Computed values

When dissolved Ag in RuTi (space group Pm-3m) (rich limits set by the pure elements or spontaneous vacancies, ignoring other compounds) is calculated with DFT (r2SCAN) (remark: this method missed its lab check; this route is in doubt), the activation energy for Ru-vacancy-mediated diffusion at equilibrium under Ru-rich conditions, referenced to the most stable site is 8.37 eV and the Q (V_Ru mechanism, equilibrium, Ti-rich, from the most stable site) is 5.09 eV.